Relaxed structures from a DFT study of Cl on C's site at the Si core of the Frank partial of vacancy type in SiC (P63mc)

They can include metastable forms and reference structures, such as a clean host or a free molecule. Learned potentials proposed many of the starting structures, and made any amorphous part.

The defect in the dipole's cell (C359ClSi360, charge +1), relaxed in r2SCAN:
720
Lattice="15.9459 -19.0004 0.0069 16.0182 19.0004 0.1043 0 0 12.3107" pbc="T T T"
C 21.251 -8.997 0.05
C 14.196 -6.486 0.045
Si 24.788 -8.032 0.067
C 19.48 -6.547 0.062
Si 15.983 -5.929 0.059
Si 21.235 -5.861 0.067
C 16.029 -4.059 0.088
C 21.252 -4 0.08
C 10.708 -3.707 0.06
Si 17.796 -3.439 0.089
Si 12.549 -3.337 0.091
C 17.867 -1.566 0.112
Si 16.13 -0.942 0.131
Si 21.353 -0.906 0.102
C 21.245 0.916 0.141
Si 19.532 1.521 0.138
C 8.983 2.864 0.114
C 14.287 3.411 0.142
C 19.499 3.405 0.128
Si 10.723 3.742 0.145
Si 16.026 4.042 0.131
Si 21.271 3.953 0.109
C 10.683 5.604 0.108
Si 7.113 5.747 0.064
C 21.283 5.837 0.095
C 16.008 5.937 0.105
Si 12.442 6.369 0.113
Si 17.771 6.545 0.115
C 7.126 7.654 0.064
C 12.454 8.251 0.102
C 17.768 8.459 0.105
Si 10.638 8.687 0.089
Si 21.378 8.952 0.112
Si 15.979 9.1 0.102
C 10.658 10.565 0.07
Si 19.568 11.633 0.1
C 12.686 -1.51 0.167
Si 10.977 -0.87 0.221
C 16.108 0.927 0.151
Si 14.378 1.543 0.181
C 11.035 0.92 0.279
Si 9.215 1.022 0.389
Si 6.352 0.234 1.225
C 7.999 -3.316 1.406
Si 4.459 -2.297 1.426
C 4.493 -0.355 1.354
Si 0.787 0.328 1.448
C 16.787 -16.752 1.486
C 18.62 -14.2 1.525
C 13.241 -14.035 1.517
Si 15.035 -13.488 1.523
Si 20.405 -13.517 1.549
C 15.047 -11.568 1.546
C 9.741 -11.1 1.528
Si 13.293 -10.822 1.541
C 7.951 -8.389 1.506
Si 11.52 -8.147 1.541
C 6.168 -5.671 1.48
Si 7.978 -5.22 1.465
C 2.629 -2.896 1.457
C 6.347 2.284 1.48
Si 2.663 2.879 1.478
C 20.402 -11.589 1.574
Si 18.607 -10.995 1.562
C 18.598 -9.096 1.578
C 13.268 -8.928 1.555
C 23.923 -8.747 1.603
Si 16.83 -8.456 1.574
Si 22.114 -8.302 1.594
C 16.844 -6.567 1.595
C 22.117 -6.438 1.604
C 11.52 -6.264 1.555
Si 18.611 -5.936 1.603
Si 13.342 -5.831 1.586
Si 23.861 -5.702 1.606
C 18.645 -4.065 1.623
C 13.396 -3.982 1.626
C 23.843 -3.888 1.608
Si 15.183 -3.42 1.632
Si 20.398 -3.402 1.622
Si 9.82 -3.01 1.603
Si 25.486 -2.952 1.607
C 29.111 -2.93 1.596
C 20.485 -1.546 1.639
Si 24.218 -1.068 1.6
C 30.902 -0.305 1.577
C 25.292 0.465 1.564
Si 27.189 0.528 1.585
C 27.378 2.523 1.603
Si 29.19 3.025 1.603
Si 8.032 3.307 1.628
C 22.104 3.347 1.645
Si 23.894 3.776 1.612
C 8.027 5.218 1.615
C 23.941 5.64 1.616
C 18.645 5.926 1.639
Si 25.766 5.994 1.622
Si 9.768 6.097 1.641
Si 15.115 6.533 1.649
Si 20.432 6.487 1.635
C 9.792 7.981 1.627
Si 7.973 8.377 1.606
C 15.12 8.425 1.625
C 20.425 8.385 1.623
Si 24.018 8.716 1.624
Si 13.316 8.949 1.632
C 13.315 10.845 1.612
C 18.645 10.98 1.61
Si 11.498 11.312 1.608
Si 22.223 11.422 1.611
Si 16.857 11.649 1.615
C 11.493 13.222 1.6
C 16.843 13.56 1.593
Si 13.207 14.105 1.599
Si 18.637 14.192 1.589
Si 14.967 16.764 1.58
C 15.271 -1.554 1.67
Si 13.546 -0.918 1.702
Si 18.73 -0.942 1.652
C 13.557 0.928 1.73
C 18.671 0.924 1.673
Si 22.201 1.473 1.69
Si 16.948 1.551 1.684
C 11.673 3.322 1.693
C 16.891 3.439 1.666
Si 13.402 3.985 1.681
Si 18.647 4.034 1.659
C 13.368 5.842 1.65
Si 18.675 9.082 1.663
C 9.946 -1.178 1.79
Si 11.819 1.505 1.791
C 8.76 -0.069 2.037
C 7.281 -0.56 2.607
Si 7.184 -2.506 2.901
Si 3.564 0.31 2.928
C 14.049 -16.691 3.033
Si 15.874 -16.097 3.031
Si 8.86 -7.849 3.044
C 8.834 -5.949 3.021
Si 5.32 -4.936 3.012
C 5.347 -3 2.973
C 1.721 -0.322 2.974
C 3.587 2.238 3.007
Si 5.401 2.909 3.029
C 15.918 -14.172 3.058
Si 17.714 -13.555 3.068
Si 12.39 -13.299 3.06
C 17.72 -11.637 3.095
C 12.392 -11.381 3.077
Si 15.945 -10.968 3.09
Si 21.26 -10.883 3.121
Si 10.65 -10.572 3.068
C 15.937 -9.073 3.107
C 21.251 -8.997 3.127
C 10.604 -8.677 3.074
Si 14.181 -8.365 3.101
Si 19.472 -8.433 3.122
Si 24.791 -8.033 3.144
C 14.195 -6.487 3.122
C 19.48 -6.547 3.14
C 24.8 -6.167 3.144
Si 15.983 -5.93 3.137
Si 21.235 -5.861 3.144
Si 10.666 -5.571 3.093
Si 26.512 -5.247 3.145
C 10.708 -3.706 3.138
Si 22.99 -3.306 3.148
C 26.492 -3.326 3.144
Si 28.155 -2.316 3.135
C 23.151 -1.419 3.146
C 28.081 -0.27 3.124
Si 29.961 0.357 3.121
Si 24.458 1.258 3.092
C 24.716 3.098 3.143
Si 26.55 3.316 3.146
C 5.384 4.87 3.08
Si 7.113 5.747 3.141
C 7.125 7.653 3.141
C 10.661 10.565 3.146
C 21.31 10.847 3.145
C 15.973 10.984 3.148
Si 14.164 11.567 3.147
Si 19.554 11.602 3.142
C 14.146 13.499 3.137
C 19.531 13.513 3.125
Si 15.922 14.201 3.131
C 15.905 16.12 3.117
Si 17.725 16.762 3.099
C 16.029 -4.059 3.165
C 21.252 -4 3.157
Si 17.795 -3.439 3.166
Si 12.55 -3.336 3.168
C 17.866 -1.567 3.189
C 12.686 -1.509 3.244
Si 16.13 -0.939 3.207
Si 21.351 -0.904 3.179
C 16.109 0.931 3.226
C 21.241 0.918 3.218
Si 19.529 1.532 3.209
C 8.984 2.865 3.192
C 14.288 3.411 3.22
C 19.492 3.416 3.192
Si 10.725 3.743 3.221
Si 16.027 4.047 3.204
Si 21.265 3.957 3.182
C 26.612 5.25 3.159
C 10.685 5.605 3.186
C 21.283 5.838 3.169
C 16.008 5.931 3.184
Si 23.091 6.312 3.156
Si 12.447 6.374 3.186
Si 17.771 6.554 3.176
C 23.086 8.198 3.156
C 12.466 8.254 3.169
C 17.76 8.457 3.161
Si 10.65 8.687 3.162
Si 21.347 8.953 3.155
Si 15.982 9.086 3.163
Si 10.977 -0.869 3.299
Si 14.379 1.545 3.257
C 11.035 0.92 3.355
Si 9.216 1.023 3.466
Si 6.352 0.234 4.302
C 4.493 -0.355 4.431
Si 7.979 -5.22 4.542
C 7.999 -3.316 4.484
C 2.629 -2.896 4.533
Si 4.459 -2.297 4.502
Si 0.787 0.328 4.526
C 16.787 -16.752 4.564
C 18.62 -14.2 4.603
C 13.241 -14.035 4.595
Si 15.035 -13.488 4.601
Si 20.405 -13.517 4.626
C 15.047 -11.568 4.624
C 9.741 -11.1 4.603
Si 18.607 -10.995 4.64
Si 13.293 -10.822 4.62
C 13.268 -8.928 4.633
C 7.951 -8.389 4.583
Si 11.52 -8.147 4.619
C 11.52 -6.264 4.633
C 6.168 -5.671 4.557
C 25.292 0.466 4.642
C 6.348 2.284 4.557
Si 2.663 2.879 4.556
C 20.402 -11.589 4.651
C 18.598 -9.096 4.656
C 23.922 -8.747 4.68
Si 16.83 -8.456 4.652
Si 22.114 -8.302 4.671
C 16.844 -6.567 4.673
C 22.117 -6.437 4.682
Si 18.611 -5.936 4.681
Si 13.342 -5.831 4.663
Si 23.861 -5.702 4.682
C 18.645 -4.065 4.701
C 13.396 -3.982 4.703
C 23.843 -3.888 4.686
Si 15.183 -3.419 4.709
Si 20.398 -3.402 4.699
Si 9.82 -3.01 4.68
Si 25.486 -2.952 4.683
C 29.111 -2.93 4.674
C 15.271 -1.554 4.746
C 20.485 -1.546 4.717
Si 24.218 -1.068 4.677
Si 18.73 -0.942 4.727
C 30.902 -0.305 4.655
Si 27.189 0.528 4.662
C 18.67 0.924 4.746
C 27.378 2.523 4.681
Si 29.19 3.025 4.681
Si 8.032 3.307 4.705
C 22.104 3.347 4.719
C 16.891 3.44 4.743
Si 23.894 3.776 4.687
Si 18.647 4.034 4.724
C 8.027 5.218 4.692
C 23.941 5.64 4.692
C 13.368 5.842 4.728
C 18.645 5.926 4.715
Si 25.766 5.994 4.698
Si 9.768 6.097 4.716
Si 15.115 6.534 4.716
Si 20.432 6.487 4.702
C 9.792 7.981 4.7
Si 7.973 8.377 4.681
C 15.121 8.425 4.707
C 20.425 8.385 4.692
Si 24.018 8.716 4.689
Si 13.316 8.95 4.699
Si 18.675 9.083 4.652
C 13.315 10.845 4.688
C 18.646 10.98 4.68
Si 11.498 11.312 4.683
Si 22.223 11.422 4.675
Si 16.857 11.649 4.676
C 11.493 13.222 4.677
C 16.843 13.56 4.671
Si 13.207 14.105 4.672
Si 18.637 14.192 4.656
Si 14.967 16.764 4.657
Si 13.546 -0.918 4.779
C 13.557 0.928 4.807
Si 22.2 1.473 4.764
Si 16.948 1.551 4.759
C 11.673 3.322 4.771
Si 13.402 3.985 4.754
C 9.946 -1.178 4.867
Si 11.819 1.505 4.868
C 8.76 -0.069 5.114
C 7.281 -0.56 5.685
Si 7.185 -2.505 5.978
Si 3.564 0.309 6.006
C 14.049 -16.691 6.111
Si 15.874 -16.097 6.109
C 15.918 -14.172 6.136
Si 17.714 -13.555 6.145
Si 12.389 -13.298 6.138
Si 10.647 -10.572 6.146
Si 8.859 -7.849 6.121
C 8.833 -5.95 6.099
Si 5.326 -4.932 6.088
C 5.348 -2.998 6.051
C 1.722 -0.324 6.052
C 3.587 2.237 6.085
Si 5.401 2.909 6.106
C 17.72 -11.637 6.172
C 12.39 -11.381 6.155
Si 15.945 -10.968 6.168
Si 21.26 -10.883 6.198
C 15.937 -9.073 6.185
C 21.251 -8.997 6.205
C 10.603 -8.677 6.152
Si 14.181 -8.365 6.178
Si 19.472 -8.433 6.2
Si 24.788 -8.032 6.22
C 14.196 -6.486 6.2
C 19.48 -6.547 6.217
C 24.799 -6.166 6.221
Si 15.983 -5.929 6.214
Si 21.235 -5.861 6.222
Si 10.666 -5.571 6.171
Si 26.51 -5.246 6.22
C 16.029 -4.059 6.243
C 21.252 -4 6.235
C 10.708 -3.707 6.215
Si 17.796 -3.439 6.243
Si 12.549 -3.337 6.245
Si 22.991 -3.306 6.225
C 26.491 -3.325 6.221
Si 28.154 -2.314 6.211
C 23.152 -1.42 6.224
C 28.081 -0.27 6.202
Si 29.961 0.357 6.199
Si 24.458 1.258 6.17
C 24.715 3.099 6.221
Si 26.549 3.316 6.224
C 5.384 4.87 6.158
C 26.611 5.251 6.236
Si 7.113 5.747 6.219
C 21.283 5.837 6.243
Si 23.094 6.308 6.231
Si 17.771 6.546 6.237
C 7.126 7.654 6.218
C 23.097 8.195 6.23
C 12.454 8.251 6.236
C 17.768 8.46 6.216
Si 10.638 8.687 6.235
Si 21.379 8.953 6.198
Si 15.979 9.101 6.223
C 10.658 10.566 6.222
C 21.312 10.847 6.218
C 15.97 10.987 6.222
Si 14.157 11.571 6.218
Si 19.568 11.634 6.184
C 14.145 13.5 6.215
C 19.534 13.525 6.199
Si 15.921 14.202 6.204
C 15.905 16.119 6.196
Si 17.726 16.759 6.177
C 17.867 -1.566 6.266
C 12.686 -1.51 6.321
Si 16.13 -0.942 6.283
Si 21.353 -0.906 6.256
C 16.108 0.928 6.302
C 21.244 0.916 6.295
Si 14.378 1.543 6.333
Si 19.532 1.521 6.28
C 8.983 2.864 6.269
C 14.287 3.411 6.298
C 19.498 3.405 6.256
Si 10.723 3.742 6.297
Si 16.026 4.042 6.277
Si 21.271 3.953 6.255
C 10.683 5.604 6.264
C 16.009 5.938 6.263
Si 12.442 6.369 6.259
Si 10.977 -0.87 6.375
C 11.035 0.92 6.432
Si 9.215 1.022 6.544
Si 6.352 0.234 7.38
C 4.492 -0.356 7.509
Si 18.856 9.21 7.454
C 16.787 -16.753 7.641
C 6.167 -5.673 7.635
Si 7.979 -5.221 7.619
C 7.998 -3.317 7.562
C 2.629 -2.9 7.612
Si 4.459 -2.298 7.58
Si 0.788 0.327 7.604
C 6.347 2.284 7.635
Si 2.663 2.879 7.633
C 18.62 -14.2 7.68
C 13.241 -14.035 7.673
Si 15.035 -13.488 7.679
Si 20.405 -13.517 7.704
C 15.046 -11.568 7.702
C 20.402 -11.589 7.729
C 9.737 -11.099 7.683
Si 18.607 -10.995 7.717
Si 13.292 -10.821 7.697
C 18.598 -9.096 7.733
C 13.268 -8.928 7.711
Si 16.83 -8.456 7.73
C 7.949 -8.389 7.661
Si 22.113 -8.302 7.749
Si 11.52 -8.147 7.696
C 11.519 -6.264 7.71
Si 13.342 -5.831 7.741
C 30.902 -0.305 7.733
C 25.292 0.466 7.719
Si 27.188 0.528 7.74
Si 16.844 11.656 7.74
C 16.842 13.556 7.749
Si 13.202 14.113 7.746
Si 18.64 14.189 7.739
Si 14.967 16.765 7.734
C 23.922 -8.747 7.757
C 16.844 -6.567 7.751
C 22.117 -6.437 7.759
Si 18.611 -5.936 7.758
Si 23.861 -5.701 7.76
C 18.645 -4.065 7.778
C 13.396 -3.982 7.781
C 23.843 -3.888 7.763
Si 15.183 -3.42 7.786
Si 20.398 -3.402 7.777
Si 9.82 -3.01 7.758
Si 25.486 -2.951 7.761
C 29.11 -2.927 7.75
C 15.271 -1.554 7.824
C 20.486 -1.546 7.794
Si 24.218 -1.068 7.755
Si 18.731 -0.944 7.805
C 18.672 0.924 7.824
Si 16.946 1.536 7.835
Si 22.201 1.472 7.843
C 27.378 2.523 7.758
Si 29.19 3.025 7.759
Si 8.031 3.307 7.783
C 11.669 3.321 7.848
C 22.101 3.349 7.798
C 16.89 3.428 7.819
Si 23.893 3.776 7.766
Si 13.395 3.98 7.83
Si 18.659 3.977 7.788
C 8.027 5.218 7.77
C 23.94 5.641 7.77
C 13.364 5.84 7.807
C 18.654 5.901 7.775
Si 25.766 5.994 7.777
Si 9.766 6.096 7.794
Si 15.106 6.516 7.789
Si 20.446 6.472 7.778
C 9.792 7.981 7.779
Si 7.972 8.377 7.759
C 15.098 8.422 7.771
C 20.445 8.381 7.762
Si 24.014 8.718 7.773
Si 13.264 8.95 7.763
C 13.308 10.849 7.765
C 18.652 11.001 7.751
Si 11.485 11.316 7.759
Si 22.223 11.422 7.755
C 11.491 13.225 7.755
C 9.946 -1.178 7.945
Si 13.545 -0.921 7.856
C 13.555 0.925 7.883
Si 11.817 1.503 7.945
C 8.76 -0.07 8.192
C 7.28 -0.561 8.763
C 5.346 -3.003 9.129
Si 7.184 -2.507 9.056
C 1.722 -0.324 9.129
Si 3.564 0.309 9.084
C 14.049 -16.691 9.189
Si 15.874 -16.097 9.187
C 15.918 -14.172 9.213
Si 17.714 -13.555 9.223
Si 12.389 -13.298 9.215
C 12.39 -11.381 9.232
Si 15.945 -10.968 9.245
Si 10.648 -10.572 9.223
C 10.603 -8.677 9.23
Si 8.858 -7.849 9.2
C 8.833 -5.95 9.176
Si 10.666 -5.571 9.249
Si 5.323 -4.938 9.167
Si 24.458 1.258 9.248
C 3.587 2.237 9.163
Si 5.401 2.909 9.184
C 5.384 4.87 9.235
C 17.72 -11.637 9.25
Si 21.26 -10.883 9.276
C 15.937 -9.073 9.263
C 21.251 -8.997 9.283
Si 14.181 -8.365 9.256
Si 19.472 -8.433 9.278
Si 24.786 -8.032 9.299
C 14.196 -6.486 9.278
C 19.48 -6.547 9.295
C 24.799 -6.166 9.299
Si 15.983 -5.929 9.292
Si 21.235 -5.861 9.3
Si 26.509 -5.244 9.3
C 16.029 -4.059 9.321
C 21.252 -4 9.313
C 10.708 -3.707 9.293
Si 17.796 -3.439 9.321
Si 12.55 -3.337 9.324
Si 22.991 -3.306 9.303
C 26.491 -3.324 9.299
Si 28.154 -2.313 9.29
C 17.867 -1.566 9.345
C 23.152 -1.42 9.301
Si 21.353 -0.906 9.334
C 28.081 -0.27 9.28
Si 29.961 0.357 9.277
C 8.982 2.864 9.347
C 24.715 3.099 9.299
Si 26.549 3.316 9.301
C 19.493 3.407 9.347
Si 21.269 3.952 9.337
C 26.611 5.251 9.314
C 10.682 5.604 9.341
Si 7.112 5.747 9.297
C 21.281 5.844 9.325
C 15.989 5.901 9.34
Si 17.777 6.147 9.334
Si 23.096 6.313 9.312
Si 12.439 6.369 9.341
C 7.125 7.654 9.296
C 23.08 8.199 9.311
C 12.455 8.254 9.324
Cl 17.765 8.459 9.315
Si 10.635 8.687 9.317
Si 21.356 8.965 9.311
Si 15.605 9.22 9.32
C 10.657 10.567 9.301
C 21.312 10.846 9.3
C 15.957 11.012 9.304
Si 14.117 11.609 9.303
Si 19.573 11.604 9.298
C 14.139 13.516 9.292
C 19.53 13.506 9.281
Si 15.923 14.205 9.286
C 15.905 16.119 9.273
Si 17.726 16.76 9.255
C 12.686 -1.51 9.399
Si 16.129 -0.945 9.363
C 16.107 0.927 9.382
C 21.244 0.916 9.373
Si 14.372 1.53 9.413
Si 19.532 1.519 9.364
C 14.27 3.398 9.376
Si 10.722 3.741 9.376
Si 16.006 3.985 9.36
Si 10.977 -0.87 9.454
C 11.035 0.919 9.511
Si 9.215 1.022 9.622
Si 6.352 0.234 10.458
C 7.998 -3.317 10.639
C 4.492 -0.357 10.587
C 16.787 -16.753 10.719
C 7.949 -8.389 10.739
C 6.166 -5.673 10.713
Si 7.979 -5.221 10.697
C 2.629 -2.9 10.689
Si 4.459 -2.298 10.658
Si 0.788 0.327 10.682
C 6.347 2.284 10.713
Si 2.663 2.879 10.711
C 18.62 -14.2 10.758
C 13.241 -14.035 10.75
Si 15.035 -13.488 10.756
Si 20.405 -13.517 10.782
C 15.046 -11.568 10.779
C 20.402 -11.589 10.807
C 9.737 -11.099 10.759
Si 18.607 -10.995 10.795
Si 13.292 -10.821 10.774
C 18.598 -9.096 10.811
C 13.268 -8.928 10.788
C 23.922 -8.747 10.836
Si 16.83 -8.456 10.807
Si 22.113 -8.302 10.827
Si 11.52 -8.147 10.774
C 16.844 -6.567 10.828
C 22.117 -6.437 10.837
C 11.519 -6.264 10.788
Si 18.611 -5.936 10.836
Si 13.342 -5.831 10.818
Si 23.861 -5.701 10.839
C 23.843 -3.888 10.841
Si 9.819 -3.01 10.836
Si 25.486 -2.951 10.84
C 29.11 -2.927 10.83
Si 24.218 -1.068 10.833
C 30.902 -0.305 10.81
C 25.292 0.466 10.797
Si 27.189 0.528 10.818
C 27.378 2.523 10.836
Si 29.19 3.025 10.836
Si 23.893 3.776 10.844
C 8.027 5.218 10.848
C 23.94 5.641 10.848
Si 7.972 8.377 10.838
C 13.308 10.848 10.845
C 18.651 10.998 10.849
Si 11.485 11.316 10.842
Si 22.223 11.422 10.841
C 11.491 13.224 10.833
C 16.842 13.556 10.826
Si 13.202 14.114 10.836
Si 18.64 14.188 10.817
Si 14.967 16.765 10.813
C 18.645 -4.065 10.856
C 13.396 -3.982 10.859
Si 15.183 -3.42 10.865
Si 20.398 -3.402 10.855
C 15.271 -1.554 10.903
C 20.486 -1.546 10.872
Si 13.545 -0.921 10.936
Si 18.731 -0.944 10.885
C 18.673 0.924 10.905
Si 16.946 1.536 10.919
Si 22.201 1.472 10.921
Si 8.031 3.307 10.861
C 11.669 3.321 10.927
C 22.101 3.348 10.876
C 16.89 3.427 10.902
Si 13.395 3.98 10.916
Si 18.659 3.977 10.907
C 13.364 5.84 10.882
C 18.655 5.899 10.891
Si 25.766 5.994 10.854
Si 9.766 6.096 10.874
Si 15.106 6.515 10.887
Si 20.446 6.472 10.87
C 9.792 7.981 10.859
C 15.097 8.422 10.873
C 20.444 8.38 10.863
Si 24.014 8.717 10.851
Si 13.264 8.949 10.879
Si 16.844 11.656 10.862
C 9.946 -1.178 11.023
C 13.555 0.924 10.966
Si 11.817 1.503 11.025
Si 18.853 9.207 11.168
C 8.76 -0.069 11.27
C 7.281 -0.56 11.84
Si 7.185 -2.505 12.134
Si 5.326 -4.932 12.246
C 5.348 -2.999 12.207
C 1.722 -0.324 12.206
Si 3.564 0.309 12.161
C 3.587 2.237 12.24
C 14.049 -16.691 12.266
Si 15.874 -16.097 12.264
C 15.918 -14.172 12.291
Si 17.714 -13.555 12.301
Si 12.389 -13.298 12.293
C 17.72 -11.637 12.327
C 12.39 -11.381 12.31
Si 15.945 -10.968 12.323
Si 10.647 -10.572 12.301
C 15.937 -9.073 12.34
C 10.603 -8.677 12.307
Si 14.181 -8.365 12.333
Si 8.859 -7.85 12.279
C 8.833 -5.95 12.254
Si 10.666 -5.571 12.326
Si 24.459 1.258 12.325
Si 5.401 2.909 12.262
C 5.384 4.87 12.313
C 15.905 16.119 12.35
Si 17.726 16.759 12.333
Si 21.26 -10.883 12.354
Si 19.472 -8.433 12.356
C 24.799 -6.166 12.377
Si 26.51 -5.246 12.38
Si 22.991 -3.306 12.381
C 26.491 -3.325 12.377
Si 28.154 -2.314 12.37
C 23.152 -1.42 12.379
C 28.081 -0.27 12.357
Si 29.961 0.357 12.354
C 24.715 3.099 12.376
Si 26.549 3.316 12.379
C 26.611 5.251 12.392
Si 23.095 6.308 12.392
C 23.096 8.195 12.392
C 21.312 10.847 12.382
C 15.97 10.986 12.385
Si 14.157 11.571 12.387
C 14.145 13.5 12.369
C 19.533 13.524 12.362
Si 15.921 14.202 12.368
